Computed values

Task: estimate the DFT-PBEsol result for the band of the Si-H stretch of SiH2 bonded to N and O (the higher in wavenumber of 2 such; one mode per cell) at the reacting site before the step O-H* + O-SiH2(NHtBu)* → (O)2SiH2* + tBuNH2 (earlier: SiH2(NHtBu)2 binds at O-H and loses NHtBu as tBuNH2) on amorphous InGaZnO4 surface model (OH coverage = 6.9 nm⁻²) (cell area 1.2 nm²) (remark: one small patch, and a learned potential made the glass).
Answer: average length of the stretching bonds 1.492 Å

Task: estimate the rev-vdW-DF2 result for the band of the Si-H stretch of SiH bonded to three Si (5 modes per cell) at the reacting site before the step Si-H* + Ir(acac)3 → Si-Ir(acac)2* + Hacac on hydrogen-terminated silicon (100)-(2×1) with one hydrogen atom at each end of every dimer (cell area 1.2 nm²).
Answer: average length of the stretching bonds 1.505 Å

Task: estimate the DFT-PBEsol result for the band of the symmetric Ti-F stretch of F bonded to two Ti (mixed with the motion of the slab's own bonds; 6 modes per cell) on fluorinated rutile TiO2(110), with 5.2 terminal F and 5.2 bridging F per nm² (1.1 nm² cell) (remark: one of several forms of this termination).
Answer: average length of the stretching bonds 1.974 Å

Q: What does DFT-PBEsol give for the band of the symmetric N-C stretch of CH3 bonded to N (3 modes per cell) at the reacting site after the step O-H* + Hf(NMe2)4 → O-Hf(NMe2)3* + HNMe2 on OH/NH-terminated β-Si3N4(0001) (6.0 OH nm⁻², 6.0 NH nm⁻²) (cell area 1.5 nm²) (remark: the product may have lower forms)?
A: The average length of the stretching bonds is 1.448 Å.

Task: estimate the DFT-PBEsol result for the band of the Al-Cl stretch of Cl bonded to Al and Rh (one mode per cell) at the reacting site after the step AlCl3 → AlCl2* + Cl* on bare Rh(111) surface (cell area 1.0 nm²) (remark: the product may have lower forms).
Answer: average length of the stretching bonds 2.254 Å

Q: What does DFT-PBEsol give for the band of the C-C stretch of CH bonded to two C and Hf (the lower in wavenumber of 2 such; 2 modes per cell) at the reacting site after the step O-H* + HfCp2Cl2 → O-Hf(C5H5)2Cl* + HCl on OH-covered monoclinic HfO2(-111) (2.3 terminal OH nm⁻², 2.3 bridging OH nm⁻²) (cell area 1.3 nm²) (remark: the product may have lower forms)?
A: The average length of the stretching bonds is 1.418 Å.

Q: What does rev-vdW-DF2 give for the band of the Si-O stretch of OH bonded to Si (mixed with the bend of OH bonded to Si; motion of the slab's own bonds; 5 modes per cell) at the reacting site before the step O-H* + InMe3 → O-InMe2* + CH4 on OH-terminated α-cristobalite SiO2(101) with 4.9 single Si-OH groups per nm² (cell area 1.6 nm²)?
A: The average length of the stretching bonds is 1.644 Å.

Q: What does r²SCAN+rVV10 give for the band of the symmetric Ta-Cl stretch of Cl bonded to Ir and Ta (one mode per cell) at the reacting site after the step TaCl5 → TaCl4* + Cl* on bare Ir(111) (1.0 nm² cell) (remark: the product may have lower forms)?
A: The average length of the stretching bonds is 2.426 Å and the Cartesian spring constant between the bonded atoms along the internuclear axis is 6.7 eV/Å².

Q: What does r²SCAN+rVV10 give for the band of the Mo-O stretch of O bonded to Mo and two Ru (one mode per cell) at the reacting site after the step MoO2Cl2 → MoO2Cl* + Cl* on p(2×2)-O on Ru(0001) at a quarter monolayer in hcp hollows (cell area 1.0 nm²) (remark: the product may have lower forms)?
A: The average length of the stretching bonds is 1.913 Å and the Cartesian spring constant between the bonded atoms along the internuclear axis is 13.0 eV/Å².

Q: What does DFT-PBEsol give for the band of the symmetric Ga-N stretch of NH bonded to three Ga (7 modes per cell) on (OH + H)/GaN(10-10) at full coverage (one OH atop each surface Ga, one H atop each surface N) (cell area 1.0 nm²)?
A: The average length of the stretching bonds is 1.945 Å.

Task: estimate the DFT-PBEsol result for the band of the Mo-S stretch of S bonded to Ge and Mo (one mode per cell) at the reacting site after the step S-H* + MoO2Cl2 → S-MoO2Cl* + HCl on Ge(100)-(2×1):H,SH (one of each per dimer, SH at the same end of every dimer in a row) (cell area 1.3 nm²) (remark: the product may have lower forms).
Answer: average length of the stretching bonds 2.257 Å

Q: What does DFT-PBEsol give for the band of the Hf-O stretch of O bonded to two Al and Hf (mixed with the Al-O stretch of O bonded to two Al and Hf; one mode per cell) at the reacting site before the step O-HfCl3* + H2O → O-HfCl2(OH)* + HCl (earlier: HfCl4 binds at O-H and loses Cl as HCl) on hydroxylated α-Al2O3(0001) surface with 15.3 bridging OH groups per nm² (cell area 1.4 nm²)?
A: The average length of the stretching bonds is 1.979 Å.

Task: estimate the r²SCAN+rVV10 result for the band of the Si-O stretch of O bonded to three Mo and Si (mixed with the symmetric Mo-O stretch of O bonded to three Mo and Si; one mode per cell) at the reacting site after the step SiMe3(NMe2) → SiMe3* + NMe2* on Mo(110)-(2×1)-O with O in threefold hollows at half-monolayer coverage (cell area 1.1 nm²) (remark: the product may have lower forms).
Answer: average length of the stretching bonds 1.707 Å, Cartesian spring constant between the bonded atoms along the internuclear axis 13.9 eV/Å² and proportion of the band due to the named motion 59 %

Task: estimate the r²SCAN+rVV10 result for the band of the O-H stretch of weakly hydrogen-bonded OH bonded to two La (one mode per cell) at the reacting site before the step O-H* + MoO2Cl2 → O-MoO2Cl* + HCl on hydroxylated hexagonal La2O3(0001), with 10.0 OH per nm² (1.2 nm² cell) (remark: one of several forms of this termination).
Answer: average length of the stretching bonds 0.962 Å, Cartesian spring constant between the bonded atoms along the internuclear axis 49.5 eV/Å² and dHB(H···O) 2.55 Å